Computed values

With r²SCAN+U, we obtain for monoclinic CrP2O6 [C2/c] a 3d orbital population per Cr atom (occupied states) of 4.3, a normalized first moment of the occupied Cr 3d projected density of states about the VBM of -2.14 eV, a 3p orbital population per P atom (occupied states) of 0.9, a normalized first moment of the occupied P 3p projected density of states about the VBM of -8.54 eV, a 2p orbital population per O atom (occupied states) of 4.7 and a normalized first moment of the occupied O 2p projected density of states about the VBM of -6.44 eV.

With r²SCAN+rVV10, we obtain for triclinic C14H18N4Se2 [P-1] a 4p orbital population per Se atom (occupied states) of 3.9 and a normalized first moment of the occupied Se 4p projected density of states about the VBM of -2.60 eV.

Calculations on orthorhombic TlAgPuS3 [Cmcm] with DFT-r2SCAN yield a 6s orbital population per Tl atom (occupied states) of 1.9, a normalized first moment of the occupied Tl 6s projected density of states about the VBM of -4.43 eV, a 6p orbital population per Tl atom (occupied states) of 0.8, a 4d orbital population per Ag atom (occupied states) of 9.7, a normalized first moment of the occupied Ag 4d projected density of states about the VBM of -3.98 eV and a 6d orbital population per Pu atom (occupied states) of 2.4.

With r²SCAN+rVV10, we obtain for Ag(XeF2)2(PF6) [I4/mcm] a 2p orbital population per F atom (occupied states) of 5.5 and a normalized first moment of the occupied F 2p projected density of states about the VBM of -4.24 eV.

With DFT-r2SCAN, we obtain for cubic Rb2UHfO6 [Fm-3m] a 5d orbital population per Hf atom (occupied states) of 1.7, a normalized first moment of the occupied Hf 5d projected density of states about the VBM of -2.64 eV, a 2p orbital population per O atom (occupied states) of 4.8 and a normalized first moment of the occupied O 2p projected density of states about the VBM of -1.70 eV.

With r²SCAN+rVV10, we obtain for monoclinic K2PbNpS4 [P2/m] a 5f orbital population per Np atom (occupied states) of 3.9, a normalized first moment of the occupied Np 5f projected density of states about the VBM of -0.96 eV, a 3p orbital population per S atom (occupied states) of 4.8 and a normalized first moment of the occupied S 3p projected density of states about the VBM of -2.13 eV.

With DFT-r2SCAN, we obtain for hexagonal MgMn3Ru3As4 [P-6m2] a 3d orbital population per Mn atom (occupied states) of 5.6, a centre of gravity of the occupied Mn 3d states with respect to the Fermi energy of -3.01 eV, a 4d orbital population per Ru atom (occupied states) of 7.5, a centre of gravity of the occupied Ru 4d states with respect to the Fermi energy of -2.71 eV, a 4s orbital population per As atom (occupied states) of 1.6 and a centre of gravity of the occupied As 4s states with respect to the Fermi energy of -12.41 eV.

With r²SCAN+U+rVV10, we obtain for C14H26MnO20S2 [P-1] a 2p orbital population per O atom (occupied states) of 4.8, a normalized first moment of the occupied O 2p projected density of states about the VBM of -4.65 eV, a 3p orbital population per S atom (occupied states) of 1.5 and a normalized first moment of the occupied S 3p projected density of states about the VBM of -7.60 eV.

Calculations on orthorhombic CsB3S5 [P212121] with DFT-r2SCAN yield a 5p orbital population per Cs atom (occupied states) of 6.0, a normalized first moment of the occupied Cs 5p projected density of states about the VBM of -7.75 eV, a 2p orbital population per B atom (occupied states) of 2.3, a 3p orbital population per S atom (occupied states) of 4.4 and a normalized first moment of the occupied S 3p projected density of states about the VBM of -2.66 eV.

With DFT-r2SCAN, we obtain for orthorhombic Rb2Pt3ZrS6 [Fmmm] a 4p orbital population per Rb atom (occupied states) of 6.0, a normalized first moment of the occupied Rb 4p projected density of states about the VBM of -11.04 eV, a 5d orbital population per Pt atom (occupied states) of 8.6, a normalized first moment of the occupied Pt 5d projected density of states about the VBM of -2.78 eV, a 4d orbital population per Zr atom (occupied states) of 2.7 and a 3p orbital population per S atom (occupied states) of 4.6.

With r²SCAN+rVV10, we obtain for orthorhombic C6H16Cl2N12O [Cmc21] a 2p orbital population per C atom (occupied states) of 1.9, a normalized first moment of the occupied C 2p projected density of states about the VBM of -6.46 eV, a 1s orbital population per H atom (occupied states) of 0.5, a normalized first moment of the occupied H 1s projected density of states about the VBM of -7.26 eV, a 2p orbital population per O atom (occupied states) of 5.0 and a normalized first moment of the occupied O 2p projected density of states about the VBM of -3.70 eV.

Calculations on PbMg(SO4)2 [C2/m] with DFT-r2SCAN yield a 6s orbital population per Pb atom (occupied states) of 2.0, a normalized first moment of the occupied Pb 6s projected density of states about the VBM of -4.91 eV, a 6p orbital population per Pb atom (occupied states) of 0.7, a normalized first moment of the occupied Pb 6p projected density of states about the VBM of -3.99 eV, a 3p orbital population per S atom (occupied states) of 1.2 and a normalized first moment of the occupied S 3p projected density of states about the VBM of -6.11 eV.